{"formula": "GaAl3Se2S2", "case": "two-dimensional crystal", "xc": "CHGNet 0.3.0 (machine-learned potential)", "mixing energy relative to isostructural Al2SeS and Ga2SeS sheets [meV/atom]": 6.324}